Task: estimate the RPBE//r2SCAN+rVV10 result for the etch step (*O)2Si(OH)2 + HF(g) → (*O)SiF(OH)2 + *OH (HF breaking the Si-O back bond) on amorphous SiO2 with 4.1 OH per nm² (at a site where one Si atom starts bonded to O at 1.60, O at 1.63, O at 1.64, O at 1.64 Å, 1.45 nm² cell) (remark: not checked against measurements; one patch of a glass that a learned potential made; one site of one small amorphous model; the surface is metastable, as it has a lower form).
Answer: adsorption energy before reaction (negative if bound) -0.47 eV, reaction energy (from the separated reactants to the product) -0.18 eV and reaction energy (from the separated reactants to the product, at the best site found) -0.79 eV

Task: estimate the HSE06-D3(BJ)//r2SCAN+rVV10 with a ωB97M-V cluster correction result for the etch step CF3(g) → CF3 (on the site's neighbour Si), with none of the surface's bonds parted (the first reaction of CF3• near the Si-Si back bond of (*Si)2(*SiF)SiF) on silicon (100) surface in the 2×1 reconstruction with one fluorine atom at each end of every dimer (cell area 1.18 nm²) (remark: not checked against measurements).
Answer: adsorption energy before reaction (negative if bound) -0.19 eV and reaction energy (from the separated reactants to the product) -0.06 eV

Task: estimate the HSE06-D3(BJ)//r2SCAN+rVV10 result for the reaction GaCH3(g) + H* → GaH(CH3)* (insertion in a surface bond) at a surface Ge atom on H-passivated Ge(110) (1.36 nm² supercell) (remark: not checked against measurements).
Answer: adsorption energy before reaction (negative if bound) -0.53 eV and reaction energy (from the separated reactants to the product) -1.57 eV